Calculated properties

* Cs$_2$TlAg$_2$Br$_7$ (space group I4/mmm, #139): r²SCAN+rVV10 average Bader volume of Cs 38.7 Å3, average Bader volume of Tl 31.9 Å3, average Bader volume of Ag 16.8 Å3, average Bader volume of Br 35.0 Å3
* NiPt (space group P1): DFT-r2SCAN average Bader volume of Ni 10.4 Å3, average Bader volume of Pt 16.1 Å3
* Ca2GaAlO5 (space group Ima2): r²SCAN+SOC SOC-induced valence-band spin splitting 0.00 meV, conduction-band spin splitting Δ$_c$ 0.00 meV
* CsYSnTe$_3$ (space group P2$_1$/m, #11): r²SCAN+rVV10 shifted to the HSE06 gap calculated absorption edge offset above E$_g$ 0.11 eV, lowest photon energy with direct absorption coefficient α$_{dir}$ ≥ 10 μm⁻¹ 1.83 eV, theoretical maximum power conversion efficiency of a 0.5 μm thick solar cell from direct absorption 29.5 %